Simulation summary

FeLi2O3 (#36)
functional: PET-OMat-S (machine-learned potential)
lowest Γ-point phonon frequency excluding acoustic modes (imaginary reported as negative): 106.7 1/cm